DFT results

hexagonal germanium dioxide, vacancy–phosphorus complex (V_Ge–P_Ge) | r2SCAN (remark: P_Ge–v_Ge can rearrange into a lower defect) | metastable ε(2-/-) − Ev 3.55 eV
baddeleyite-type hafnium oxide, strontium–scandium complex (Sr_Hf–Sc_Hf) | HSE06 | metastable ε(3-/2-) − Ev 1.66 eV | metastable Ec − ε(3-/2-) 4.02 eV
monoclinic zirconia, strontium replacing zirconium | HSE06 (remark: the host may rearrange around Sr_Zr(0)) | metastable ε(0/+) − Ev 0.17 eV | metastable Ec − ε(0/+) 5.03 eV | metastable ε(-/0) − Ev 1.52 eV | metastable Ec − ε(-/0) 3.69 eV
alpha-alumina (space group R-3c, rhombohedral), hydrogen–nitrogen complex (Hᵢ–N_O) | HSE06 | metastable ε(2+/3+) − Ev 0.63 eV | metastable Ec − ε(2+/3+) 7.48 eV | metastable ε(2-/-) − Ev 5.35 eV | metastable Ec − ε(2-/-) 2.76 eV
silicon-I, silicon–arsenic complex (Siᵢ–As_Si) | r2SCAN | metastable ε(2+/3+) − Ev -0.01 eV | metastable ε(+/2+) − Ev -0.06 eV
anatase TiO2 (space group I41/amd), N on O's site next to N on O's site | r2SCAN (remark: N_O–N_O(+8) has rearranged away from the named sites; N_O–N_O(+8) may not be converged; a level of N_O–N_O may be missing) | metastable ε(7+/8+) − Ev 0.18 eV
beta-Ga2O3 (space group C2/m), Ga vacancy | HSE06 (remark: v_Ga(+1) can rearrange into a lower defect; the host may rearrange around v_Ga(+1); v_Ga can rearrange into a lower defect) | metastable ε(0/+) − Ev 1.69 eV | metastable Ec − ε(0/+) 2.49 eV
zircon-type hafnium silicate, hydrogen–phosphorus complex (Hᵢ–P_Si) | HSE06 | metastable ε(+/2+) − Ev 5.88 eV | metastable Ec − ε(+/2+) 1.36 eV | metastable ε(0/+) − Ev 2.59 eV | metastable Ec − ε(0/+) 4.65 eV | metastable ε(-/0) − Ev 6.59 eV | metastable Ec − ε(-/0) 0.65 eV
wurtzite gallium nitride, vacancy–cadmium complex (V_Ga–Cd_Ga) | r2SCAN (remark: Cd_Ga–v_Ga(0) can rearrange into a lower defect; the host may rearrange around Cd_Ga–v_Ga(0); Cd_Ga–v_Ga can rearrange into a lower defect) | metastable ε(-/0) − Ev 0.84 eV
sphalerite-type cadmium telluride, hydrogen–vacancy complex (Hᵢ–V_Te) | HSE06 | metastable ε(-/0) − Ev 0.99 eV | metastable Ec − ε(-/0) 0.53 eV
C (space group Fd-3m), Al on C's site next to interstitial C | HSE06 (remark: Al_C–C_i(+2) has rearranged away from the named sites) | metastable ε(+/2+) − Ev 1.34 eV | metastable Ec − ε(+/2+) 3.97 eV
rutile SnO2 (space group P42/mnm), N on O's site | PBE0 | metastable ε(2+/3+) − Ev 1.13 eV | metastable ε(+/2+) − Ev 1.40 eV | metastable ε(0/+) − Ev 0.70 eV
alpha-quartz silica (space group P3₂21, trigonal), fluorine–fluorine complex (F_O–F_O) | HSE06 | metastable ε(2-/-) − Ev 6.51 eV | metastable Ec − ε(2-/-) 1.28 eV
HZO (space group Pc, monoclinic), hafnium monovacancy, ordered mixed crystal | HSE06 (remark: v_Hf can rearrange into a lower defect) | metastable ε(3-/2-) − Ev 2.14 eV | metastable Ec − ε(3-/2-) 3.44 eV | metastable ε(4-/3-) − Ev 1.69 eV | metastable Ec − ε(4-/3-) 3.89 eV
IGZO (space group P2/m, monoclinic), vacancy–tin complex (V_O–Sn_Ga), ordered mixed crystal | r2SCAN | metastable ε(2+/3+) − Ev 0.07 eV | metastable ε(+/2+) − Ev 0.12 eV
4H-silicon carbide (space group P6₃mc, hexagonal), carbon–silicon complex (Cᵢ–Si_C) | HSE06 | metastable ε(0/+) − Ev 1.82 eV | metastable Ec − ε(0/+) 1.32 eV